First-principles data

When the neutral point defect Sb_In (site 4 of 5) in In5SnSb3Te in P1 (vs. pure elements, 30 atoms/cell) is calculated with r2SCAN, the E_form is 1.25 eV.
When the neutral point defect V_Si (5-fold site) in GdAu2Si2 in P4/nmm (calculated in a cell of 30 atoms) is calculated with PBEsol, the N(E) within ~0.4 eV of EF is 0.790 states/eV per atom, the spin polarisation near the Fermi level is -53.50 %, the total spin moment per cell is 41.94 μ_B and the largest single-site spin moment (m_max) is 6.988 μ_B.
When a (010)-oriented WMo surface in Amm2 (film 6.7 angstroms in thickness) is calculated with r2SCAN, the average nearest-neighbor distance ⟨dNN⟩ is 2.663 Å, the film thickness (nucleus to nucleus) is 4.358 Å and the closest atom–atom distance is 2.646 Å.
When the neutral point defect Yb_Cd in YbCdGe in P31m (vs. pure elements, 27 atoms/cell) is calculated with PBEsol (remark: doubtful), the E_form is -0.07 eV.